DFT results

formula  symmetry  system  theory  maximum long-time d-shell magnetic moment in the paramagnetic phase [μB]  instantaneous d-shell moment (maximum over sites) [μB]  quasi-particle mass in units of the bare band mass
Sc2FePt  P4/mmm  (110) surface, 6.7 Å film  PBEsol+DMFT  1.765  2.243  2.766